{"compound": "silver carbonate (Ag2CO3)", "space_group": "C2/m", "system": "at the lattice parameters of Na2CO3", "method": "GGA-PBE", "CBM effective mass [m_e]": 0.45}
{"compound": "Cu3NbTe2S2", "space_group": "Cmm2", "system": "at the lattice parameters of Cu3NbSe2S2", "method": "r²SCAN", "remark": "doubtful", "CBM effective mass [m_e]": 0.95}
{"compound": "germanium monosulfide (GeS)", "system": "isolated sheet, in-plane strain: +1.2%, biaxial", "method": "GGA-PBE", "remark": "doubtful: it relaxed to a cell whose proportions differ from the given one's by over 8%", "CBM effective mass [m_e]": 0.34}
{"compound": "ordered W0.75Mo0.25S1.5Se0.5", "space_group": "Imm2", "system": "biaxially strained by +2% in the (010) plane, cell otherwise fixed", "method": "LDA", "CBM effective mass [m_e]": 0.51}
{"compound": "InScO3", "space_group": "C2/m", "system": "biaxially strained by +1% in the (010) plane", "method": "GGA-PBE", "CBM effective mass [m_e]": 0.41}
{"compound": "Hg2ZnTe3", "space_group": "C2", "method": "LDA", "CBM effective mass [m_e]": 0.23}
{"compound": "SnSiO4", "space_group": "F-43m", "method": "GGA-PBEsol", "CBM effective mass [m_e]": 0.47}
{"compound": "La2YLuO6", "space_group": "Pm", "system": "+1.5% uniaxial strain along [100]", "method": "GGA-PBE", "CBM effective mass [m_e]": 1.45}